With PBE, we obtain for tetragonal Sc2PCl3 (space group #123) (remark: doubtful) a density of states within about 0.4 eV of the Fermi level of 0.277 states/eV per atom.